First-principles data

indium gallium oxide (amorphous, 1 In per 1 Ga), O atom (bonded to 2 In and 1 Ga; to 1 In and 2 Ga without the defect; 1.95 Å from the defect) at an O vacancy (charge +2; the missing O was bonded to 4 In; nearest metals In at 2.1 Å, In at 2.2 Å, In at 2.2 Å, In at 2.2 Å and Ga at 3.4 Å)
functional: DFT (r2SCAN)
remark: such values missed their lab check; a learned potential made the glass
C_Q (e²qQ/h) of ¹⁷O: 4.93 MHz
electric-field-gradient (EFG) asymmetry η: 0.58